DFT results

| Compound | Symmetry | Theory | Result |
|---|---|---|---|
| Rb4SiS4 | P42/nmc | r2SCAN + SOC | spin splitting of the valence band 0.00 meV; VB spin-splitting coefficient α 0.00 eV Å; spin-splitting energy ΔE (CB) 0.00 meV; linear spin-splitting coefficient of the conduction band 0.00 eV Å |
| Ba2BN2Cl | No. 214 | r2SCAN + SOC | spin splitting of the valence band 0.00 meV; spin-splitting energy ΔE (CB) 0.00 meV |
| Na2AgPaTe4 | No. 10 | r2SCAN + SOC | spin splitting of the valence band 0.00 meV; VB spin-splitting coefficient α 0.00 eV Å; spin-splitting energy ΔE (CB) 0.00 meV; linear spin-splitting coefficient of the conduction band 0.00 eV Å |
| TlLa2AgS4 | No. 63 | r2SCAN + SOC | spin splitting of the valence band 0.00 meV; VB spin-splitting coefficient α 0.00 eV Å; spin-splitting energy ΔE (CB) 0.00 meV; linear spin-splitting coefficient of the conduction band 0.00 eV Å |
| Na2BaOS | No. 63 | r2SCAN + SOC | spin splitting of the valence band 0.00 meV; VB spin-splitting coefficient α 0.00 eV Å; spin-splitting energy ΔE (CB) 0.00 meV; linear spin-splitting coefficient of the conduction band 0.00 eV Å |
| Li2SrSbH | No. 63 | r2SCAN + SOC | spin splitting of the valence band 0.00 meV; VB spin-splitting coefficient α 0.00 eV Å; spin-splitting energy ΔE (CB) 0.00 meV; linear spin-splitting coefficient of the conduction band 0.00 eV Å |
| Zn2P2O7 | C2 | r2SCAN + SOC | spin splitting of the valence band 0.00 meV; spin-splitting energy ΔE (CB) 0.00 meV |
| Li3HTe | Pm-3m | r2SCAN + SOC | spin splitting of the valence band 0.00 meV; VB spin-splitting coefficient α 0.00 eV Å; conduction-band spin-orbit splitting ΔSO 0.018 eV; spin-splitting energy ΔE (CB) 0.00 meV; linear spin-splitting coefficient of the conduction band 0.00 eV Å |
| LiUO2(PO4)·4H2O | No. 85 | r2SCAN + SOC | spin splitting of the valence band 0.00 meV; VB spin-splitting coefficient α 0.00 eV Å; spin-splitting energy ΔE (CB) 0.00 meV; linear spin-splitting coefficient of the conduction band 0.00 eV Å |
| C7H6N2S3 | No. 14 | r2SCAN + SOC | spin splitting of the valence band 0.00 meV; VB spin-splitting coefficient α 0.00 eV Å; spin-splitting energy ΔE (CB) 0.00 meV; linear spin-splitting coefficient of the conduction band 0.00 eV Å |
| Rb6U2Mo4O21 | No. 2 | r2SCAN + SOC | spin splitting of the valence band 0.00 meV; VB spin-splitting coefficient α 0.00 eV Å; spin-splitting energy ΔE (CB) 0.00 meV; linear spin-splitting coefficient of the conduction band 0.00 eV Å |
| C14H10ClN3Pd | C2/c | r2SCAN + SOC | spin splitting of the valence band 0.00 meV; VB spin-splitting coefficient α 0.00 eV Å; spin-splitting energy ΔE (CB) 0.00 meV; linear spin-splitting coefficient of the conduction band 0.00 eV Å |
| AcPaSi2O8 | No. 119 | r2SCAN + SOC | spin splitting of the valence band 0.00 meV; spin-splitting energy ΔE (CB) 38 meV |
| CaHf15O31 | No. 1 | r2SCAN + SOC | spin splitting of the valence band 0.00 meV; spin-splitting energy ΔE (CB) 0.00 meV |
| Rb4BeO3 | No. 2 | r2SCAN + SOC | spin splitting of the valence band 0.00 meV; VB spin-splitting coefficient α 0.00 eV Å; spin-splitting energy ΔE (CB) 0.00 meV; linear spin-splitting coefficient of the conduction band 0.00 eV Å |
| Au2TlP | I-42d | r2SCAN + SOC | spin splitting of the valence band 190 meV; spin-splitting energy ΔE (CB) 210 meV |
| TlBrF2 | C2/m | r2SCAN + SOC | spin splitting of the valence band 0.00 meV; VB spin-splitting coefficient α 0.00 eV Å; spin-splitting energy ΔE (CB) 0.00 meV; linear spin-splitting coefficient of the conduction band 0.00 eV Å |
| Cs2NbSeS2 | No. 12 | r2SCAN + SOC | spin splitting of the valence band 0.00 meV; VB spin-splitting coefficient α 0.00 eV Å; spin-splitting energy ΔE (CB) 0.00 meV; linear spin-splitting coefficient of the conduction band 0.00 eV Å |
| MgSnTeO6 | P-31c | r2SCAN + SOC | spin splitting of the valence band 0.00 meV; VB spin-splitting coefficient α 0.00 eV Å; spin-splitting energy ΔE (CB) 0.00 meV; linear spin-splitting coefficient of the conduction band 0.00 eV Å |
| Ba2Br3Cl | No. 115 | r2SCAN + SOC | spin splitting of the valence band 0.00 meV; spin-splitting energy ΔE (CB) 0.00 meV |
| Rh2TeSCl2 | No. 8 | r2SCAN + SOC | spin splitting of the valence band 33 meV; spin-splitting energy ΔE (CB) 7 meV; linear spin-splitting coefficient of the conduction band 0.30 eV Å |
| LaHfTaO6 | No. 163 | r2SCAN + SOC | spin splitting of the valence band 0.00 meV; VB spin-splitting coefficient α 0.00 eV Å; spin-splitting energy ΔE (CB) 0.00 meV; linear spin-splitting coefficient of the conduction band 0.00 eV Å |
| AgBiF4 | No. 141 | r2SCAN + SOC | spin splitting of the valence band 0.00 meV; VB spin-splitting coefficient α 0.00 eV Å; spin-splitting energy ΔE (CB) 0.00 meV; linear spin-splitting coefficient of the conduction band 0.00 eV Å |
| LiScNiPb | F-43m | r2SCAN + SOC | spin splitting of the valence band 21 meV; spin-splitting energy ΔE (CB) 14 meV; linear spin-splitting coefficient of the conduction band 0.25 eV Å |
| Ca2MgO3 | No. 164 | r2SCAN + SOC | spin splitting of the valence band 0.00 meV; VB spin-splitting coefficient α 0.00 eV Å; spin-splitting energy ΔE (CB) 0.00 meV; linear spin-splitting coefficient of the conduction band 0.00 eV Å |
| CsK2Sc(PO4)2 | No. 164 | r2SCAN + SOC | spin splitting of the valence band 0.00 meV; VB spin-splitting coefficient α 0.00 eV Å; spin-splitting energy ΔE (CB) 0.00 meV; linear spin-splitting coefficient of the conduction band 0.00 eV Å |
| Li2YScPd2Sn2 | No. 115 | r2SCAN + SOC | spin splitting of the valence band 7 meV; spin-splitting energy ΔE (CB) 0.00 meV; linear spin-splitting coefficient of the conduction band 0.17 eV Å |
| Cs3SbS4·H2O | No. 14 | r2SCAN + SOC | spin splitting of the valence band 0.00 meV; VB spin-splitting coefficient α 0.00 eV Å; spin-splitting energy ΔE (CB) 0.00 meV; linear spin-splitting coefficient of the conduction band 0.00 eV Å |
| K2TiF8 | C2/m | r2SCAN + SOC | spin splitting of the valence band 0.00 meV; VB spin-splitting coefficient α 0.00 eV Å; spin-splitting energy ΔE (CB) 0.00 meV; linear spin-splitting coefficient of the conduction band 0.00 eV Å |
| Ca2Ta2O7 | Cmcm | r2SCAN + SOC | spin splitting of the valence band 0.00 meV; VB spin-splitting coefficient α 0.00 eV Å; spin-splitting energy ΔE (CB) 0.00 meV; linear spin-splitting coefficient of the conduction band 0.00 eV Å |
| K2CaCeTe4 | No. 10 | r2SCAN + SOC | spin splitting of the valence band 0.00 meV; VB spin-splitting coefficient α 0.00 eV Å; spin-splitting energy ΔE (CB) 0.00 meV; linear spin-splitting coefficient of the conduction band 0.00 eV Å |
| NaTlSr2Br6 | R3 | r2SCAN + SOC | spin splitting of the valence band 25 meV; VB spin-splitting coefficient α 0.11 eV Å; spin-splitting energy ΔE (CB) 20 meV; linear spin-splitting coefficient of the conduction band 0.26 eV Å |